tetragonal AlCd₂AgSe₄ [I-42m, No. 121] by an independent-particle absorption spectrum (r²SCAN+rVV10, shifted to HSE06's gap) → maximum theoretical power conversion efficiency (PCE) of a solar absorber layer 100 nm thick 12.9 %, birefringence (λ = 589 nm) 0.070, 589 nm refractive index 2.74, calculated offset of the absorption edge above E_g 0.13 eV
tetragonal WCu₂Te₄ [I-42m, No. 121] by an independent-particle absorption spectrum (r²SCAN+rVV10, shifted to HSE06's gap) → maximum theoretical power conversion efficiency (PCE) of a solar absorber layer 100 nm thick 18.8 %, birefringence (λ = 589 nm) 0.249, 589 nm refractive index 4.98, calculated offset of the absorption edge above E_g 0.23 eV
trigonal SbTeCl [P3m1, No. 156] by an independent-particle absorption spectrum (r²SCAN+rVV10, shifted to HSE06's gap) → maximum theoretical power conversion efficiency (PCE) of a solar absorber layer 100 nm thick 14.8 %, birefringence (λ = 589 nm) 0.779, 589 nm refractive index 4.07, calculated offset of the absorption edge above E_g 0.39 eV